Computed values

[r2SCAN meta-GGA] cesium hafnium oxide (Cs2HfO3) (Cmce, orthorhombic), (010) facet: ionization potential = 3.8 eV
[r²SCAN+rVV10] lanthanum lutetium selenide (LaLuSe3) (Pnma, orthorhombic), (011) facet: ionization potential = 5.6 eV
[r2SCAN meta-GGA] lead indium oxide (PbIn2O5) (Cmcm, orthorhombic), (110) facet: ionization potential = 6.6 eV
[r²SCAN+U] spessartine (Al2Mn3Si3O12), (110) facet: ionization potential = 5.0 eV
[r²SCAN+rVV10] thorium aluminum carbide (ThAl4C4) (I4/m, tetragonal), (130) facet: ionization potential = 4.3 eV
[r2SCAN meta-GGA] barium tin oxide (Ba5Sn2O9) (C2/m, monoclinic), (001) facet: ionization potential = 3.4 eV
[r2SCAN meta-GGA] La5Ge3C (P63/mcm, hexagonal), (10-12) facet: ionization potential = 2.4 eV
[r²SCAN+rVV10] Cu2Al2Te3Se (Pmn21), (010) surface: ionization potential = 4.7 eV
[r2SCAN meta-GGA] indium gallium nitride (InGa2N3) (Cmc21, orthorhombic), (010) facet: ionization potential = 5.6 eV
[r2SCAN meta-GGA] strontium aluminum fluoride (Sr3Al2F12) (Ia-3d, cubic), (100) facet: ionization potential = 7.7 eV
[DFT (PBEsol)] B2Po2O7 (C2/m, monoclinic), (11-1) facet: ionization potential = 5.7 eV
[r²SCAN+U+rVV10] sodium nickel cobalt oxide (NaNiCoO4) (C2/m, monoclinic), (001) facet, NM calculation: ionization potential = 5.3 eV
[r2SCAN meta-GGA] strontium zirconium nitride (Sr2Zr5N8) (C2/m, monoclinic), (20-1) facet: ionization potential = 3.9 eV
[r2SCAN meta-GGA] Zn3CoSe4 (I-42m), (102) surface: ionization potential = 5.9 eV
[r²SCAN+U+rVV10] manganese chromium titanium oxide (MnCrTiO7) (P-3, trigonal), (0001) facet: ionization potential = 9.0 eV
[r²SCAN+rVV10] lead protactinium oxide (PbPa2O6) (P-31m, trigonal), (0001) facet: ionization potential = 6.0 eV